* Si(100)-(2×1):Cl with one Cl per dimer atom, etch step Cl(g) → Cl (on the site's own Si), with the surface's Ge-Si parted (the first reaction of Cl• near the Si-Si back bond of (*Ge)(*Si)SiCl2; once the site has reacted with 1 Cl2; Ge in place of one of the site's Si neighbours), 1.18 nm² supercell: r2SCAN+rVV10 (remark: includes the strain of a crowded layer) ZPE correction to E_a (adsorbed state → TS) 0.00 eV
* α-cristobalite SiO2(101) with 4.9 single silanols per nm², reaction O-H* + SiMe3(NHSiMe3) + H2O → O-SiMe3* + SiMe3(NH2) + H2O (first ligand exchange), 1.63 nm² cell: r2SCAN+rVV10 ΔZPE (adsorbed reactants → transition state) 0.03 eV, change in zero-point energy from the separated reactants to the transition state 0.16 eV, zero-point correction to the co-adsorption energy of both molecules before reaction 0.13 eV, change in zero-point energy from isolated reactants to isolated products 0.01 eV
* chlorine-terminated Ge(111) surface, reaction BH3(g) + Cl* → BH2* + HCl(g) (exchange with a surface group; the two bonds swap partners) at a surface Ge atom, surface cell area 1.25 nm²: r2SCAN+rVV10 zero-point vibrational energy (ZPVE) correction to the barrier height, measured from the adsorbed state -0.13 eV, ΔE_ZPE of the TS with respect to the separated reactants 0.01 eV, zero-point vibrational energy (ZPVE) correction to the adsorption energy of the reactant before it reacts 0.14 eV, zero-point vibrational energy (ZPVE) correction to the reaction energy between separated reactants and separated products 0.03 eV
* (2×1)-reconstructed Si0.5Ge0.5(100) surface with each dimer atom terminated by one hydrogen atom, etch step (*Ge)2(*SiH)Ge• + CH3F(g) → (*Ge)2(*SiH)GeF + CH3(g) (the dangling bond taking F from CH3F), 1.22 nm² supercell: r2SCAN+rVV10 (remark: one random arrangement of the alloy) ZPE correction to E_a (adsorbed state → TS) -0.11 eV, ΔE_ZPE of the transition state vs. separated reactants -0.09 eV, zero-point vibrational energy (ZPVE) correction to the pre-reaction adsorption energy 0.02 eV, zero-point contribution to ΔE_rxn from separated reactants to separated products -0.20 eV